Computed values

When a neutral Ti vacancy in Hf2ZrTiO8 (I-4) (48-atom cell, from the pure elements) is calculated with DFT (r2SCAN), the defect formation enthalpy ΔH_f is 15.62 eV. We ran DFT-LDA on Ni-site Zn in LaNiBN (P4/nmm) (1 of 8 replaced) and found that its electronic DOS in a window of about ±0.4 eV centered on the Fermi energy is 0.407 states/eV per atom. When a neutral P vacancy in LiFeP (P4/nmm) (24-atom cell) is calculated with DFT (r2SCAN) (remark: doubtful: the cells may be in different spin or electronic states, so their differences needn't come from the stated change), the electronic DOS in a window of about ±0.4 eV centered on the Fermi energy is 0.396 states/eV per atom. When the (11-20) surface of CdHgSSe (R3m) (6.4 Å film) is calculated with DFT (PBE), the electron affinity χ is 4.46 eV. When the (10-10) face of hcp Ru (P6_3/mmc) (7.1 Å thin film) is calculated with DFT (PBEsol), the electronic DOS in a window of about ±0.2 eV centered on the Fermi energy is 1.473 states/eV per atom. When Hf3SSe5 (P3m1) is calculated with B3LYP, the calculated largest spacing between adjacent energy levels near the Fermi level is 1.595 eV and the calculated HOMO-LUMO energy gap ΔE_HL is 1.595 eV. We ran DFT (r2SCAN) on CdIn2SeS3 (P1) and found that its calculated density is 4.547 g/cm^3, its avg. NN distance r_NN is 2.506 angstrom, its lattice constant a is 5.763 angstrom, its lattice constant b is 5.805 angstrom, its lattice parameter c is 6.917 angstrom and its average distance from Se to its 3 nearest neighbors is 2.616 angstrom. We ran DFT-LDA on a neutral H interstitial in MoVS2Se2 (P-6m2) (calculated in a cell of 24 atoms) and found that its electronic DOS in a window of about ±0.4 eV centered on the Fermi energy is 0.334 states/eV per atom, its total spin moment m_s of the cell is 0.001 μB and its maximum spin magnetic moment on a single atom is 0.000 μB. We ran PW91 on Mg2SnSe3 (Immm) and found that its calculated largest spacing between adjacent energy levels near the Fermi level is 0.738 eV and its calculated HOMO-LUMO energy gap ΔE_HL is 0.738 eV. We ran rVV10 on the (100) surface of Sc3Pb (I4/mmm) (6.5 Å film) and found that its electronic DOS in a window of about ±0.2 eV centered on the Fermi energy is 1.794 states/eV per atom. When a neutral Li interstitial in ordered GaSe0.75S0.25 (P3m1) (calculated in a cell of 32 atoms) is calculated with PBE+D3(BJ), the calculated largest spacing between adjacent energy levels near the Fermi level is 0.935 eV and the calculated HOMO-LUMO energy gap ΔE_HL is 0.000 eV. When the (010) face of CoB (Pnma) (6.1 Å thin film) is calculated with MACE-MPA-0 (machine-learned potential), the surface energy γ is 2.55 J/m^2. We ran DFT-LDA on CoNi2 (P-3m1) and found that its magnetization M is 0.99 μ_B/atom. We ran MACE-MPA-0 (machine-learned potential) on TiVO4 (Cmmm) and found that its atomic volume is 10.6 Å3/atom. When TiIn3O6 (R3) is calculated with SevenNet-0 (machine-learned potential), the compression modulus is 131 GPa. We ran HSE06@PBE on the (11-20) face of α-AgAlO2 (5.8 Å thin film) and found that its ionization energy is 6.43 eV. We ran PBE+D3 on the (100) face of ordered AlP0.6As0.4 (Imm2) (3.9 Å thin film) and found that its electron affinity χ is 3.89 eV. When Bi substituting for Zn in Zn (Fm-3m) (1 in 27) is calculated with DFT (PBEsol), the lattice constant a is 3.915 angstrom, the average nearest-neighbor distance at the 12-coordinate dopant site is 2.883 angstrom and the relative variation of the volume per atom is 5.966 %. When the (10-10) face of Hf2ZrCN2 (P-3m1) (11.2 Å thin film) is calculated with DFT (PBEsol), the calculated band gap is 0.00 eV. We ran AM05 on the (10-10) face of wurtzite CdTe (P6_3mc) (12.1 Å thin film) (remark: doubtful: it includes the strain energy of another functional's geometry) and found that its surface energy γ is 0.20 J/m^2. We ran PBE+D3 on a sheet of Ge5SiP6 (Cm) (2 layers thick) and found that its ionization energy is 5.20 eV. We ran PBE+D3(BJ) on a sheet of ordered SnS1.5Se0.5 (Cm) (1 monolayer) and found that its direction-averaged hole mass m_h (harmonic mean) is 0.469 m₀. We ran optB88-vdW on the (100) face of VIr3 (I4/mmm) (7.6 Å thin film) and found that its vacuum work function is 4.61 eV. When a neutral Te vacancy (next to 3 Ni) in PtNiTe2 (R3m) (under +1.5% of biaxial strain in the (0001) plane, 28-atom cell) is calculated with rev-vdW-DF2, the average displacement of first-nearest-neighbor atoms away from the defect site is -0.020 angstrom and the max. displacement of host atoms is 0.583 angstrom.